a free-standing (001) film of 6 cation layers cut from polar orthorhombic (Pca21) HfO2, polar axis c, 1×2 cell, with 2 × (OH⁻ added on the positive face and H⁺ added on the negative face), doped with 1 Al for Hf and 1 interstitial H per 52 Å² cell, dopants in the middle layers by LDA on r2SCAN+rVV10 geometries (remark: not checked against measurements) → energy to incorporate Al from α-Al₂O₃ and H2O while expelling monoclinic HfO2 0.411 eV per Al
a free-standing (101) film of 6 cation layers cut from tetragonal (P42/nmc) ZrO2, indexed on a 3.6 × 3.6 × 5.2 Å cell, bare, doped with 2 Al for Zr and 1 O vacancy per 45 Å² cell, dopants in the outermost cation layer by r2SCAN on r2SCAN+rVV10 geometries (remark: not checked against measurements) → dissolution energy of α-Al₂O₃ in the host, with monoclinic ZrO2 expelled 0.558 eV per Al, doping-induced change in the vacuum level difference (dopant-side surface minus opposite surface) 0.08 eV